Computed values

Q: What does RPBE-D3//r2SCAN+rVV10 give for MoOCl4 adsorbate on a clean Cu2O(111) substrate (molecular adsorption, coverage 0.81 nm⁻²) (remark: not checked against measurements; partly dissociated, with a bond stretched by over 18%; the gap nearly closes, so it's sensitive to the cell and method; distant slab atoms move, so it may depend on the cell's size; the surface is metastable, as it has a lower form; at best metastable, as a reacted form is lower in r2SCAN+rVV10)?
A: The adsorption energy (negative if bound) is -3.26 eV.

Q: What does LAK on r2SCAN geometries give for an O atom (bonded to 2 In, 1 Ga and 1 Zn; 2.93 Å from the defect) at an O vacancy holding one H (charge -1; as H on metal; the missing O was bonded to 2 In and 2 Zn; nearest metals Zn at 1.8 Å, In at 2.1 Å, Zn at 2.1 Å, In at 2.4 Å and Ga at 3.3 Å) in a-InGaZnO4 (cooling rate 270 K/ps) (remark: such values missed their lab check; a learned potential made the glass; it may ionize in a larger cell; metals trap two of the electrons, and in HSE06 such forms are almost never as stable as charge +1)?
A: The quadrupole coupling C_Q of ¹⁷O is -1.89 MHz.